Crystal & Space group & Case & Method & Remark & Result \\
\hline
MgNi2Al & Fm-3m & (110) surface, 4.1 Å film & BLYP & doubtful: it includes the strain energy of another functional's geometry & surface energy 0.76 J/m² \\
hexagonal Nb$_5$Ge$_3$ & - & point defect O$_{\mathrm{i}}$[0], calculated in a cell of 32 atoms & LDA & - & density of states within about 0.4 eV of the Fermi level 0.627 states/eV per atom \\
Cr$_2$Mn$_3$Al & P4/mmm & (110) face, 5.9 Å slab & r²SCAN & doubtful & theoretical band gap 0.00 eV \\
Y2Pt3Cu & P63/mmc & Zr substituting for Y, 1 in 12 & GGA-PBEsol & - & density of states within about 0.4 eV of the Fermi level 0.462 states/eV per atom \\